Within r²SCAN on r²SCAN+rVV10 geometries, a surface Ge atom (bonded to H and 2 Ge, and to C of the adsorbate; 1.4 Å below the adsorbate-free surface's top heavy atom) beside reacted CO (inserted into a surface Ge-Si bond) on Si0.5Ge0.5(100) with Si–OH and Ge–H on every dimer, alternating sides along the dimer row (adsorbed at a surface density of 0.82 × 10¹⁴ per cm²) (remark: one random arrangement of the alloy; other products may be lower) is found to have a Bader effective charge of germanium in the ground state of 0.58 e and an atoms-in-molecules (AIM) charge on Ge with the core vacancy present and its charge counted of 0.34 e.
Within hybrid DFT (HSE06), an O vacancy near the interface of SiO2 on a Si0.5Ge0.5(001) layer strained to the Si lattice (0.4 Å deep in the a-SiO2 layer measured from interface 1, bonded to 2 Si) (remark: one site in one model; one charge is only metastable; this method missed its lab check) is found to have a Fermi level position above the Si0.5Ge0.5 VBM where the stable charge state changes between +2 and +1 of -0.11 eV, an E_CBM(Si0.5Ge0.5) − ε(+2/+1) of 0.85 eV, a +2/+1 trap level above the valence band edge of amorphous SiO2 of 3.90 eV, a separation between the amorphous SiO2 conduction-band edge and the +2/+1 trap level, EC − Et of 3.57 eV, a Fermi level position above the Si0.5Ge0.5 VBM where the stable charge state changes between +2 and 0 of -1.56 eV and an E_CBM(Si0.5Ge0.5) − ε(+2/0) of 2.29 eV.
Within r²SCAN+rVV10, CO at the mono-H-terminated Ge(110) surface, one H per topmost Ge (non-dissociative adsorption, θ = 0.74 nm⁻²) is found to have a nearest nonbonded approach of adsorbate C to surface Ge of 3.76 Å and a largest change in C–O bond distance upon adsorption of 0.000 Å.
Within PBEsol ΔSCF on r²SCAN+rVV10 geometries, a C atom (in C8H13Pt; bonded to H and 2 C) of reacted Pt(MeCp)Me3 (split into C8H13Pt (on W) and CH3 (on W)) on bare W(110) (coverage 0.88 per nm²) (remark: not checked against measurements; other products may be lower) is found to have a core-level C 1s binding-energy shift (relative to C bonded to H, 2 C and Pt in gaseous Pt(MeCp)Me3, a mean over 2 such atoms, after adding the adsorbate-free surface's work function) of -1.70 eV.
antipolar orthorhombic (Pbca) HfO2 doped with 6.25 cat.% Nd, charge-compensated by oxygen vacancies on 1.56% of the O sites (Hf30Nd2O63 SQS supercell, one configuration, matched to the polar phase's (111) plane at 0% biaxial strain, own lowest-energy orientation) was studied in HSE06 on r²SCAN+rVV10 geometries (remark: not checked against measurements), where its energy above the polar Pca2_1 film equals -6.8 meV per formula unit.
the Si–N bond-breaking reaction between H3PO4 and Si(NHSiH3)2(NH2)-NH2 (silicon nitride in the cluster approximation) under aqueous conditions (3 additional explicit water molecules, 1 M etchant, associative mechanism) was studied in ωB97M-V/SMD//B3LYP-D4 (remark: this method missed its lab check; rough, as its top isn't a saddle; ωB97M-V's Si-N barriers are far below those from measured etch rates), where its gas-phase electronic contribution to ΔG‡ at 25 °C equals -63.3 kJ/mol, its continuum solvation term of the activation Gibbs energy ΔG‡ at 25 °C equals 70.3 kJ/mol, its ΔZPE‡ at 25 °C equals 2.2 kJ/mol, its thermal enthalpy contribution to the Gibbs free energy of activation at 25 °C equals -2.8 kJ/mol and its −TΔS contribution to ΔG‡ at 25 °C equals 7.1 kJ/mol.
A gallium vacancy neighboring an arsenic-on-gallium antisite in zinc-blende AsGa (space group F-43m) (charge 0, spin 1/2, about C1 symmetry, nucleus: As with 3 Ga at 2.43 to 2.46 Å, with the most spin) was studied in PBEsol on HSE06 geometries (remark: probably depends on the cell's size; the isotropic part lacks core polarization; in a test radical the isotropic part was over 25% off the all-electron value), where its Fermi contact hyperfine constant of ⁷⁵As equals 255 MHz and its b(⁷⁵As) (anisotropic hf term, A∥ = a + 2b) equals 99.5 MHz.
Within DD-r²SCAN + one-dimensional multiphonon theory with HSE06 coupling, interstitial N in monoclinic ZrO2 (space group P21/c) (net spin 1 μB at charge 0 and 0 μB at charge -1, in a metastable form at charge 0) (remark: one charge is never the lowest (negative U); the host also self-traps holes; from an extrapolated curve; other routes probably dominate; depends on where the coupling is taken; such values missed their lab check badly, and real capture can be far faster) is found to have a direct non-radiative multiphonon capture cross-section for holes at 300 K, defect initially in charge state -1 of 6e-18 cm².